First-principles data

PW91 predicts that HfTaNbC3 (P-3m1) (P-3m1 chemical order, 33% hetero-pairs) (remark: doubtful: it includes the strain energy of another functional's geometry) has a configurational energy (P3m1 ordering taken as zero) of 3.577 meV atom⁻¹.
LAK predicts that TaNbVN3 (P-6m2) (P-6m2 chemical order, 14% hetero-pairs) (remark: doubtful: it includes the strain energy of another functional's geometry) has a configurational energy (P3m1 ordering taken as zero) of -0.362 meV atom⁻¹.
PET-OMat-S+D3(BJ) (machine-learned potential) gives ordered MoS0.5Se1.5 (P-6m2) a configurational energy (P3m1 ordering taken as zero) of 2.319 meV atom⁻¹.
PW91 gives MoSSe (P-3m1) (remark: doubtful: it includes the strain energy of another functional's geometry) a configurational energy (P3m1 ordering taken as zero) of 1.628 meV atom⁻¹.
MACE-MPA-0+D3(BJ) (machine-learned potential) gives WSSe (P-6m2) (P-6m2 chemical order, 35% hetero-pairs) a configurational energy (P3m1 ordering taken as zero) of 2.386 meV atom⁻¹.
GGA-PBE predicts that ScAlN2 (Pmc21) (Pm order with 67% unlike pairs) has a configurational energy (P3m1 ordering taken as zero) of -45.71 meV atom⁻¹.
PBE+D3(BJ) predicts that ordered HfS0.4Se1.6 (P-3m1) (P-3m1 chemical order, 20% hetero-pairs) has a configurational energy (P3m1 ordering taken as zero) of 0.073 meV atom⁻¹.
GGA-PBE gives CsRbZrF6 (P-3m1) (P-3m1 chemical order, 100% hetero-pairs) a configurational energy (P3m1 ordering taken as zero) of 0.151 meV atom⁻¹.
WC predicts that HfMoN2 (P-3m1) (P-3m1 chemical order, 8% hetero-pairs) (remark: doubtful: it includes the strain energy of another functional's geometry) has a configurational energy (P3m1 ordering taken as zero) of 11.62 meV atom⁻¹.
PET-OMat-S (machine-learned potential) predicts that AlBP2 (P1) (atomic ordering with P1 symmetry) has a configurational energy (P3m1 ordering taken as zero) of -45.12 meV atom⁻¹.
GGA-PBEsol predicts that HfSeTe (P21/m) (remark: doubtful: it includes the strain energy of another functional's geometry) has a configurational energy (P3m1 ordering taken as zero) of 2.764 meV atom⁻¹.
GGA-PBE gives YInAlN3 (P-3m1) (P-3m1 order with 0% unlike pairs) a configurational energy (P3m1 ordering taken as zero) of -4.845 meV atom⁻¹.